DFT (PBE) run on zinc-blende InP [F-43m], +3.6% shear strain between [110] and [001] finished: frequency of the lowest Γ-point optical mode (negative values denote imaginary frequencies) = 278.6 cm^-1
MACE-MPA-0 (machine-learned potential) run on monoclinic ZrNbGe₂Si₂ [C2] finished: frequency of the lowest Γ-point optical mode (negative values denote imaginary frequencies) = 118.9 cm^-1
DFT (PBEsol) run on rhombohedral BiAlS₃ [R3c] finished: frequency of the lowest Γ-point optical mode (negative values denote imaginary frequencies) = 62.90 cm^-1, average electronic part of the relative permittivity = 10.74
MACE-MPA-0 (machine-learned potential) run on tetragonal Ba₂ZrSnSe₆ [P4/mmm] finished: frequency of the lowest Γ-point optical mode (negative values denote imaginary frequencies) = -68.48 cm^-1
DFT (PBEsol) run on fluorite CaF₂, under biaxial strain of +2.4% in the (001) plane finished: frequency of the lowest Γ-point optical mode (negative values denote imaginary frequencies) = 225.4 cm^-1, average electronic part of the relative permittivity = 2.294; vs measured: unstrained CaF2 (Fm-3m): electronic permittivity = 2.05
revPBE run on CdHgSSe [R3m] finished: frequency of the lowest Γ-point optical mode (negative values denote imaginary frequencies) = 30.17 cm^-1
PET-OMat-S (machine-learned potential) run on monoclinic Ge₈S₃Se₅ [C2/m] finished: frequency of the lowest Γ-point optical mode (negative values denote imaginary frequencies) = -117.1 cm^-1
MACE-MPA-0+D3(BJ) (machine-learned potential) run on hexagonal ZnSe [P6₃mc], at the lattice parameters of ZnS finished: frequency of the lowest Γ-point optical mode (negative values denote imaginary frequencies) = 27.66 cm^-1
PET-OMAD-S (machine-learned potential) run on tetragonal GeSi₅ [I4̄m2], pressurized to 1 GPa finished: frequency of the lowest Γ-point optical mode (negative values denote imaginary frequencies) = 103.8 cm^-1
DFT (PBEsol) run on trigonal Cd₂STe [P3m1], under biaxial strain of +0.75% in the (0001) plane finished: frequency of the lowest Γ-point optical mode (negative values denote imaginary frequencies) = 30.10 cm^-1
PET-OMat-S (machine-learned potential) run on tetragonal W₃MoO₁₂ [P4] finished: frequency of the lowest Γ-point optical mode (negative values denote imaginary frequencies) = -135.6 cm^-1
MEAM (force field) run on cubic TiCo [Pm3̄m], +1.5% equibiaxial strain in (001), other strain components zero finished: frequency of the lowest Γ-point optical mode (negative values denote imaginary frequencies) = 300.4 cm^-1
DFT (PBE) run on tetragonal Ag₂ZnSnS₄ [I4̄2m], under +3.6% shear between [110] and [001] finished: frequency of the lowest Γ-point optical mode (negative values denote imaginary frequencies) = 44.34 cm^-1
Stillinger-Weber (force field) run on tetragonal Cd₂HgTe₃ [I4̄m2], under biaxial strain of -1.6% in the (001) plane finished: frequency of the lowest Γ-point optical mode (negative values denote imaginary frequencies) = 51.73 cm^-1
PBE+D3(BJ) run on hexagonal SnMoS₄ [P6̄m2], +1.5% uniaxial deformation along [0001] finished: frequency of the lowest Γ-point optical mode (negative values denote imaginary frequencies) = 33.38 cm^-1
DFT (PBEsol) run on orthorhombic BaZnOS [Cmcm] finished: frequency of the lowest Γ-point optical mode (negative values denote imaginary frequencies) = 70.07 cm^-1, average electronic part of the relative permittivity = 5.373, zero-frequency electronic refractive index (directional average) = 2.318